Computed values

We ran DFT (LDA) on ordered Si<sub>0.5</sub>Ge<sub>0.25</sub>Sn<sub>0.25</sub> (space group P-4m2) (-1.2% (001) biaxial strain) and found that its wavenumber of the lowest-lying optical phonon at the Brillouin zone centre (negative if imaginary) is 69.96 cm-1.
When ordered In<sub>0.5</sub>Al<sub>0.5</sub>Sb (space group P-4m2) is calculated with WC, the wavenumber of the lowest-lying optical phonon at the Brillouin zone centre (negative if imaginary) is 47.79 cm-1.
When potassium triselenide (space group Cmc2<sub>1</sub>) (-1% (010) biaxial strain) is calculated with DFT (LDA), the wavenumber of the lowest-lying optical phonon at the Brillouin zone centre (negative if imaginary) is 60.91 cm-1.
When NiIn2 (space group P-3m1) is calculated with DFT (r2SCAN), the wavenumber of the lowest-lying optical phonon at the Brillouin zone centre (negative if imaginary) is 61.97 cm-1.
We ran PBE+D3(BJ) on gold(I) chloride (space group P4<sub>2</sub>/ncm) and found that its wavenumber of the lowest-lying optical phonon at the Brillouin zone centre (negative if imaginary) is 26.61 cm-1.
When InGaN2 (space group P3m1) is calculated with DFT-PBE, the wavenumber of the lowest-lying optical phonon at the Brillouin zone centre (negative if imaginary) is 105.7 cm-1.
When LiScO2 (space group Pnma) is calculated with DFT-PBEsol, the wavenumber of the lowest-lying optical phonon at the Brillouin zone centre (negative if imaginary) is 94.81 cm-1, the mean high-frequency relative permittivity is 3.762 and the directionally averaged long-wavelength refractive index is 1.940.
When AuSbS<sub>2</sub> (space group P4mm) (+2.4% uniaxial deformation along [110]) is calculated with revPBE+D3(BJ), the wavenumber of the lowest-lying optical phonon at the Brillouin zone centre (negative if imaginary) is 61.37 cm-1.
We ran PET-MAD-S 1.6+D3(BJ) (machine-learned potential) on BiAsSeTe<sub>2</sub> (space group R3m) and found that its wavenumber of the lowest-lying optical phonon at the Brillouin zone centre (negative if imaginary) is 41.79 cm-1.
We ran PET-MAD-S 1.6 (machine-learned potential) on NaAlSi (space group P4/nmm) (-0.75% uniaxial strain along [001]) and found that its wavenumber of the lowest-lying optical phonon at the Brillouin zone centre (negative if imaginary) is 129.9 cm-1.
We ran EAM (force field) on Pt<sub>3</sub>Ni<sub>3</sub>Al<sub>2</sub> (space group Pmmm) and found that its wavenumber of the lowest-lying optical phonon at the Brillouin zone centre (negative if imaginary) is 81.41 cm-1.
We ran DFT-PBEsol on ordered Mo<sub>0.5</sub>W<sub>0.5</sub>N (space group Pmm2) and found that its wavenumber of the lowest-lying optical phonon at the Brillouin zone centre (negative if imaginary) is 110.8 cm-1.
We ran PET-OMat-S+D3(BJ) (machine-learned potential) on B20 cobalt monosilicide (space group P2<sub>1</sub>3) (+0.8% (111) biaxial strain) and found that its wavenumber of the lowest-lying optical phonon at the Brillouin zone centre (negative if imaginary) is 193.0 cm-1.
When InGaPAs (space group P3m1) (-2% uniaxial deformation along [0001]) is calculated with PET-OMat-S (machine-learned potential), the wavenumber of the lowest-lying optical phonon at the Brillouin zone centre (negative if imaginary) is 48.17 cm-1.
When Li<sub>2</sub>PdH<sub>4</sub> (space group I4/mmm) (-3% (001) biaxial strain) is calculated with DFT-PBE, the wavenumber of the lowest-lying optical phonon at the Brillouin zone centre (negative if imaginary) is 226.7 cm-1 and the mean high-frequency relative permittivity is 5.023.
When 1T-titanium disulfide (+1% (0001) biaxial strain) is calculated with r²SCAN+rVV10, the wavenumber of the lowest-lying optical phonon at the Brillouin zone centre (negative if imaginary) is 129.3 cm-1.
When GaAlAsSb (space group Pmm2) (with the lattice vectors of GaAlPSb) is calculated with DFT-PBEsol, the wavenumber of the lowest-lying optical phonon at the Brillouin zone centre (negative if imaginary) is 54.11 cm-1.
When tetragonal tungsten disilicide (-2% uniaxial deformation along [100]) is calculated with DFT-PBEsol, the wavenumber of the lowest-lying optical phonon at the Brillouin zone centre (negative if imaginary) is 269.9 cm-1.
We ran DFT-PBEsol on Pb3Se2Te (space group P-3m1) (-1.5% biaxial strain in the (0001) plane) and found that its wavenumber of the lowest-lying optical phonon at the Brillouin zone centre (negative if imaginary) is 45.26 cm-1.
When CsLaS<sub>2</sub> (space group R-3m) (+3% biaxial strain parallel to (0001), zero out-of-plane strain) is calculated with DFT-PBE, the wavenumber of the lowest-lying optical phonon at the Brillouin zone centre (negative if imaginary) is 49.23 cm-1.
We ran PET-MAD-S 1.6 (machine-learned potential) on B<sub>5</sub>N<sub>4</sub>P (space group R3m) and found that its wavenumber of the lowest-lying optical phonon at the Brillouin zone centre (negative if imaginary) is 217.4 cm-1.
We ran DFT-PBEsol on CuAu-ordered silver indium selenide and found that its wavenumber of the lowest-lying optical phonon at the Brillouin zone centre (negative if imaginary) is 31.25 cm-1.
We ran DFT-PBEsol on alpha-zirconium (space group P6<sub>3</sub>/mmc) (-1.2% (0001) biaxial strain) and found that its wavenumber of the lowest-lying optical phonon at the Brillouin zone centre (negative if imaginary) is 63.82 cm-1.
When TaVN<sub>2</sub> (space group P-6m2) is calculated with PET-OMAD-S (machine-learned potential), the wavenumber of the lowest-lying optical phonon at the Brillouin zone centre (negative if imaginary) is 213.6 cm-1.